DFT results

With r2SCAN meta-GGA, we obtain for interstitial H in MgCu4Al8 (I4/mmm) a binding energy of one added H atom of -0.63 eV, a volume that one added H atom takes up of 2.4 Å³ and a change of the cell's net moment with one H atom added of 0.00 μB.
With r2SCAN meta-GGA, we obtain for an interstitial H atom in tetragonal Ga8Hf2Ni (P4/mmm) a binding energy of one added H atom of -0.68 eV, a volume that one added H atom takes up of 2.3 Å³ and a change of the cell's net moment with one H atom added of 0.00 μB.
Calculations on interstitial H in hexagonal Mg2Ni (P6222) with r2SCAN meta-GGA yield a binding energy of one added H atom of 0.38 eV, a volume that one added H atom takes up of 4.6 Å³ and a change of the cell's net moment with one H atom added of 0.00 μB.
Calculations on interstitial H in Mo12Al3Si (Pmmm) with r2SCAN meta-GGA yield a binding energy of one added H atom of -0.50 eV, a volume that one added H atom takes up of 3.0 Å³ and a change of the cell's net moment with one H atom added of 0.00 μB.